When Cs2TiS3 in Cmcm is calculated with r2SCAN+rVV10, the magnetic moment is 0.0 Bohr magnetons per atom.

We ran r2SCAN on Cs2CaTa2O7 in Imm2 and found that its magnetic moment is 0.0 Bohr magnetons per atom.

When Mn5Ir4Pd in P4/mmm is calculated with PBE, the magnetic moment is 0.0 Bohr magnetons per atom.

We ran HSE06 on SrCaPb in F-43m and found that its magnetic moment is 0.0 Bohr magnetons per atom.

We ran r2SCAN on MgV2H7 in I4/mmm and found that its magnetic moment is 0.0 Bohr magnetons per atom.

When Cs2AuSn in I-42m is calculated with PBE, the magnetic moment is 0.0 Bohr magnetons per atom.

When NbNiB2 in Pnma is calculated with PBE, the magnetic moment is 0.0 Bohr magnetons per atom.

When HgCd2F6 in P-3m1 is calculated with HSE06, the magnetic moment is 0.0 Bohr magnetons per atom.

When Li2MoO4 in I-4 is calculated with HSE06, the magnetic moment is 0.0 Bohr magnetons per atom.

When KCuCrF6 in P4mm is calculated with r2SCAN+U, the magnetic moment is 0.0 Bohr magnetons per atom.

We ran r2SCAN on ScNiC2 in P4/nmm and found that its magnetic moment is 0.0 Bohr magnetons per atom.

We ran r2SCAN on Li4Cr5O11 in C2/m (remark: the magnetic order is undecided) and found that its magnetic moment is 0.3 Bohr magnetons per atom.